formula	symmetry	method	result
Ga3MnSc3	C2/m, no. 12	r²SCAN	zz component of the Mn electric-field-gradient tensor in its principal axis system -2.64 ×10²¹ V/m²; Mn quadrupolar asymmetry parameter ηQ 0.94; magnitude of the Mn quadrupole coupling constant 21.1 MHz; highest-frequency Mn NQR line 5.64 MHz
Zr3Rh4Cu	Pmmm	r²SCAN	zz component of the Cu electric-field-gradient tensor in its principal axis system -2.83 ×10²¹ V/m²; Cu quadrupolar asymmetry parameter ηQ 0.05; magnitude of the Cu quadrupole coupling constant 15.0 MHz; highest-frequency Cu NQR line 7.53 MHz